Computed values

## Co2Al5 in P6_3/mmc, Sn dopant on an Al site (next to 10 Al and 3 Co), site fraction 1/20
r2SCAN meta-GGA results
substitution energy E_sub: 1.29 eV

## Ti2Co3Al3 in P4mm, Pb dopant on an Al site (12-fold site), site fraction 1/12
DFT (PBEsol) results
substitution energy E_sub: 1.74 eV

## B1 PbSe, Y dopant on a Pb site, site fraction 1/16
HSE06 hybrid DFT results
remark: doubtful
substitution energy E_sub: -2.96 eV

## Pt2AgCuAl4 in Pmm2, Cd dopant on an Al site (site 4 of 4), site fraction 1/16
DFT (PBEsol) results
substitution energy E_sub: 0.65 eV

## Hg4SSe3 in Pmn2_1, Cl dopant on a Se site (site 1 of 2), site fraction 1/12
r2SCAN meta-GGA results
substitution energy E_sub: -0.23 eV

## WAlO4 in C2/m, Mo substituting for Al, 1 in 8
HSE06 hybrid DFT results
remark: doubtful: the cells may differ in a second way, such as a distortion that only some of them made, so their differences needn't come from the stated change
substitution energy E_sub: 4.39 eV

## LiFeO3 in P1, Co dopant on a Fe site (site 2 of 2), site fraction 1/6
DFT (PBEsol) results
remark: not the ground state
substitution energy E_sub: 1.48 eV

## Ti4O5 in I4/m, Sb dopant on a Ti site, site fraction 1/16
PET-OMat-S (machine-learned potential) results
substitution energy E_sub: 6.35 eV

## Heusler MnCo2Ge, Be dopant on a Mn site, site fraction 1/8
r2SCAN+rVV10 results
substitution energy E_sub: 0.99 eV

## alpha-Sn, Pb at a substitutional site, site fraction 1/32
vdW-DF-cx results
remark: doubtful: it includes the strain energy of another functional's geometry
substitution energy E_sub: 0.47 eV

## YScSe2 in R-3m, S dopant on a Se site, site fraction 1/14
HSE06 hybrid DFT results
substitution energy E_sub: -0.80 eV

## Cu2ZnGeTe4 in I-4, Pt dopant on a Zn site, site fraction 1/4
optB88-vdW results
remark: doubtful: it includes the strain energy of another functional's geometry
substitution energy E_sub: 1.22 eV